Computed values

With r2SCAN+rVV10, we obtain for an orthorhombic (Pca2_1) Hf<sub>0.5</sub>Zr<sub>0.5</sub>O<sub>2</sub>(001) ferroelectric capacitor with Mo(110) electrodes at zero bias (8 cation planes thick, ordered alloy, bcc Mo strained to fit the film, abrupt single-domain model, polarization counted from cubic fluorite, with W in place of all the outermost cations and 1 O added for each outermost cation at its top interface, polarized away from the top interface, at the interface that the polarization points toward) (remark: not checked against measurements; the film became distorted at an interface; the film reconstructed here) an areal density of contacts from the film's Zr to the electrode's Mo of 13.9 per nm², a shortest length of contacts from the film's Zr to the electrode's Mo of 2.82 Å and a mean length of contacts from the film's Zr to the electrode's Mo of 3.21 Å.